{"formula": "BaCsF₃", "sg": "R3c", "case": "element: F, temperature: 600, vacancies: 2", "xc": "PET-MAD, by classical dynamics", "remark": "an upper limit", "log₁₀ Dtr of F (or upper bound) at 600 K for a vacancy fraction of 2% on its sublattice (universal-potential MD) [cm²/s]": -6.53, "log₁₀ σ_F (ionic, 600 K, 2% of F sites vacant, universal-potential MD, value or upper limit) [S/cm]": -1.42}